## gas-phase reaction Rh(iPr-amd)(CO)2 → Rh(CO)2 + iPr-amd, iPr-amd: N,N'-diisopropylacetamidinato
a collision-limit estimate on r2SCAN-D4//PBE0-D3(BJ) results
remark: not checked against measurements
log10 of an upper bound on the high-pressure rate constant in s⁻¹ at 200 °C: -21.3
log10 of an upper bound on the high-pressure rate constant in s⁻¹ at 300 °C: -13.8
log10 of an upper bound on the high-pressure rate constant in s⁻¹ at 400 °C: -8.6

## the midpoint of the slip by 1/6[11-2] on (111) in a random fcc Al0.917Li0.083 alloy, without segregation
r²SCAN results
remark: rough
out-of-plane expansion at the fault: 0.09 Å

## bixbyite In2O3 (Ia-3), interstitial H next to interstitial O, charge +1, atom: In with 7 O at 2.12 to 2.35 Å, 2.2 Å from the defect
HSE06 ΔSCF on r2SCAN geometries results
remark: such values missed their lab check, which had only other elements
In 3d BE shift referenced to the same crystallographic site in the pristine host: 0.74 eV
In 3d BE shift referenced to the mean over In sites in the pristine host: 0.76 eV

## a shorted capacitor of polar (Pca21) Hf0.5Zr0.5O2 (001) between Mo(110) electrodes, 8 cation planes thick, ordered alloy, bcc Mo strained to fit the film, abrupt single-domain model, polarization counted from cubic fluorite, with 1/6 O added for each outermost cation at its top interface, polarized away from the top interface, planes counted from the interface that the polarization points away from
r2SCAN+rVV10 results
remark: not checked against measurements
out-of-plane polar cation–anion displacement in cation layer 2: 0.28 Å
out-of-plane polar cation–anion displacement in cation layer 3: 0.29 Å
out-of-plane polar cation–anion displacement in cation layer 4: 0.30 Å
out-of-plane polar cation–anion displacement in cation layer 5: 0.30 Å
out-of-plane polar cation–anion displacement in cation layer 6: 0.30 Å
out-of-plane polar cation–anion displacement in cation layer 7: 0.30 Å

## cristobalite-like germanium diselenide (I-42d, no. 122), point defect Ti_Ge
r2SCAN+rVV10 with HSE06 band edges results
remark: a further charge may be stable; this method missed its lab check
highest stable charge state: 0.00 e
lower limit of the stable charge states: -2 e

## gaseous TaCl4(OMe), name: tetrachloro(methoxo)tantalum
binary-encounter-Bethe (BEB) theory on Hartree-Fock orbitals with an ωB97M-V threshold results
remark: not checked against measurements; Hartree-Fock's electronic state may differ from DFT's
peak value of the total electron ionisation cross-section Q_ion: 19.3 Å²
electron kinetic energy at the ionisation cross-section peak (E_peak): 76 eV

## N in place of one Cu atom 4.1 Å below the Cu(111) surface, N relaxes off the site
RPBE on rescaled rev-vdW-DF2 geometries results
remark: the same calculation in rev-vdW-DF2 missed its lab check on pure metals
substitutional incorporation energy (N source: gaseous NH3 minus 3/2 H2, Cu sink: crystalline Cu): 3.76 eV

## gas-phase ion-pair process e⁻ + InF(NH2) → InF⁺ + NH2⁻ + e⁻
r2SCAN-D4//ωB97X-D3(BJ) results
remark: not checked against measurements
thermochemical threshold at 0 K: 10.23 eV

## wurtzite AlN in which Si replaces 2.08% of the cations and C replaces 2.08% of the anions, stress-free, one quasi-random Al47SiCN47 cell
r2SCAN+rVV10 results
average Z*_Born(Al) for directions perpendicular to c: 2.53 e
average Born effective charge of Al along the c axis: 2.69 e
average Z*_Born(Si) for directions perpendicular to c: 2.96 e
average Born effective charge of Si along the c axis: 2.91 e
average Z*_Born(N) for directions perpendicular to c: -2.54 e
average Born effective charge of N along the c axis: -2.70 e

## InGaZnO4 (P2/m), N on O's site next to Si on Ga's site, Ga and Zn ordered in rows, charge +2, C1 symmetry, local vibrational mode: the 3rd highest of 3
HSE06 at r2SCAN's lattice results
remark: its lab check passed, but had no case like this
harmonic frequency: 834 cm-1

## fluorine substituting for oxygen in amorphous indium gallium zinc oxide (In:Ga:Zn = 1:4:1), at an O site originally bonded to Ga at 1.82 Å, Zn at 1.96 Å, In at 2.08 Å, Fermi level at the conduction band minimum, against ½F2 and ½O2
HSE results
remark: a learned potential made the glass; not checked against measurements; one site in one model
formation energy of the defect in the +1 charge state: -0.41 eV
formation energy of the defect in the -1 charge state: 0.28 eV

## L12 YPt3 (Pm-3m, no. 221), r2SCAN structure
HSE results
resistivity–mean free path product, constant-λ approximation: 11.6 ×10⁻¹⁶ Ω m²

## gas-phase reaction Sn(CF3)4 → Sn(CF3)3 + CF3
a collision-limit estimate on ωB97M-V//PBE0-D3(BJ) results
remark: not checked against measurements
log10 of an upper bound on the high-pressure rate constant in s⁻¹ at 200 °C: -8.5
log10 of an upper bound on the high-pressure rate constant in s⁻¹ at 300 °C: -3.5
log10 of an upper bound on the high-pressure rate constant in s⁻¹ at 400 °C: 0.0

## asymmetric 33.6° grain boundary (-2 -13 5)/(-3 -3 2) (Σ33) in CsCl-type RuAl
PBEsol + Landauer transport results
remark: the same calculation in r2SCAN missed its lab check on pure metals' clean boundaries; a form of nearly equal energy has another resistance
resistance–area product (RA): 1.26 fΩ m²
average electron reflection coefficient, incident from the (-2 -13 5) grain: 62.4 %
average electron reflection coefficient, incident from the (-3 -3 2) grain: 63.9 %
G/A (Landauer): 0.4997 ×10¹⁵ S/m²

## vapor-phase conversion of SiHCl3 and NH2 into SiCl3 and NH3 by an abstraction mechanism
r2SCAN-D4//ωB97X-D3(BJ) results
heat of reaction ΔH at 298 K: -65.2 kJ mol⁻¹

## loss of Cl⁻ from SnCl2(CO) on gas-phase electron attachment to leave neutral SnCl(CO)
CCSD(T)//ωB97X-D3(BJ) results
remark: not checked against measurements
thermochemical threshold at 0 K: 0.40 eV